First-principles data

brookite TiO2 with 1 Al for Ti and 1 P for Ti in 16 formula units, lowest arrangement found, stress-free, space group P1 | r2SCAN+rVV10 (remark: not checked against measurements; the brookite cell's phonons weren't tested) | smallest lattice constant: 5.092 angstrom | median of the lattice constants a, b and c: 5.377 angstrom | longest unit-cell edge: 9.063 angstrom | V per formula unit: 31.02 Å^3 | largest displacement magnitude u_max from ideal positions: 0.26 angstrom
La-substituted anatase TiO2 with 2 La on the Ti sublattice and 1 vacancy on the O sublattice per 16 f.u., lowest arrangement found, stress-free, space group P1 | r2SCAN+rVV10 (remark: not checked against measurements; the anatase cell is partly reconstructed) | smallest lattice constant: 3.783 angstrom | median of the lattice constants a, b and c: 3.845 angstrom | longest unit-cell edge: 9.714 angstrom | V per formula unit: 35.32 Å^3 | largest displacement magnitude u_max from ideal positions: 1.59 angstrom
Sc-doped α-PbO2-type TiO2 (2 Sc_Ti + 1 V_O per 16 f.u.), lowest arrangement found, stress-free, space group P1 | r2SCAN+rVV10 (remark: not checked against measurements; the α-PbO2-type cell's phonons weren't tested) | smallest lattice constant: 4.586 angstrom | median of the lattice constants a, b and c: 4.949 angstrom | longest unit-cell edge: 5.506 angstrom | V per formula unit: 31.24 Å^3 | largest displacement magnitude u_max from ideal positions: 0.35 angstrom
Bi-doped α-PbO2-type TiO2 (2 Bi_Ti + 1 V_O per 16 f.u.), lowest arrangement found, stress-free, space group P1 | r2SCAN+rVV10 (remark: not checked against measurements; the α-PbO2-type cell is partly reconstructed; the α-PbO2-type cell's phonons weren't tested) | smallest lattice constant: 4.619 angstrom | median of the lattice constants a, b and c: 4.939 angstrom | longest unit-cell edge: 5.563 angstrom | V per formula unit: 31.73 Å^3 | largest displacement magnitude u_max from ideal positions: 0.35 angstrom
anatase TiO2:La,F (1 La replacing Ti, 1 F replacing O, 16-formula-unit cell), lowest arrangement found, stress-free, space group Pm | r2SCAN+rVV10 (remark: not checked against measurements) | smallest lattice constant: 3.784 angstrom | median of the lattice constants a, b and c: 3.786 angstrom | longest unit-cell edge: 9.996 angstrom | V per formula unit: 35.80 Å^3 | largest displacement magnitude u_max from ideal positions: 0.76 angstrom
brookite TiO2 supercell of 16 formula units with 2 Ti replaced by Er and 1 O removed, lowest arrangement found, stress-free, space group P1 | r2SCAN+rVV10 (remark: not checked against measurements; the brookite cell's phonons weren't tested) | smallest lattice constant: 5.209 angstrom | median of the lattice constants a, b and c: 5.529 angstrom | longest unit-cell edge: 9.403 angstrom | V per formula unit: 33.85 Å^3 | largest displacement magnitude u_max from ideal positions: 0.48 angstrom
brookite TiO2 supercell of 8 formula units with 1 Ti replaced by Be and 1 O removed, lowest arrangement found, stress-free, space group P1 | r2SCAN+rVV10 (remark: not checked against measurements; the brookite cell is partly reconstructed; the brookite cell's phonons weren't tested) | smallest lattice constant: 5.063 angstrom | median of the lattice constants a, b and c: 5.448 angstrom | longest unit-cell edge: 9.175 angstrom | V per formula unit: 31.63 Å^3 | largest displacement magnitude u_max from ideal positions: 1.27 angstrom
anatase TiO2:Ba,F (1 Ba replacing Ti, 2 F replacing O, 8-formula-unit cell), lowest arrangement found, stress-free, space group P-42m | r2SCAN+rVV10 (remark: not checked against measurements) | smallest lattice constant: 3.798 angstrom | median of the lattice constants a, b and c: 3.798 angstrom | longest unit-cell edge: 10.672 angstrom | V per formula unit: 38.49 Å^3 | largest displacement magnitude u_max from ideal positions: 0.99 angstrom